Q: What does DD-r2SCAN give for a Zr dopant on a Ga site in zinc-blende gallium monoarsenide (charge-state-specific ground-state geometry)?
A: The relaxation volume ΔV_rel of the +1 charge state, Fermi energy at the valence band edge is 14.8 Å³, the relaxation volume in charge state +1 with the Fermi level at the conduction band minimum is 33.1 Å³, the biaxial strain coefficient of the formation energy ((001) plane, tensile strain positive) in charge state +1, Fermi energy at the valence-band maximum is -79 meV/% and the first derivative of the defect formation energy with respect to tensile strain, [110] uniaxial stress, q = +1, Fermi level pinned at the top of the valence band is -39 meV/%.

Q: What does DD-r2SCAN give for S on Si's site next to a vacancy of Si in 4H-SiC (P63mc) (in the lowest form on its migration path) (remark: a rival form or path lies close; not checked against measurements)?
A: The relaxation volume ΔV_rel of the +1 charge state, Fermi energy at the valence band edge is -9.0 Å³ and the relaxation volume in charge state +1 with the Fermi level at the conduction band minimum is -8.5 Å³.